Calculations on trigonal ordered Sn₀.₂₅Si₀.₇₅ (P3m1, no. 156) ((0001) in-plane biaxial strain of +1.5%) with HSE06 yield a calculated smallest direct gap of 0.506 eV.